formula	case	functional	Ni 3d AO contribution to the excess-electron MO (fragmented anion) [%]	Cl 3p AO contribution to the excess-electron MO (fragmented anion) [%]	RMS orbital radius r_rms of the additional electron in the fragmented negative ion [angstrom]
gaseous NiCl2(OMe2)	name: dichloro(dimethyl ether)nickel	ωB97M-V//ωB97X-D3(BJ)	88	11	1.1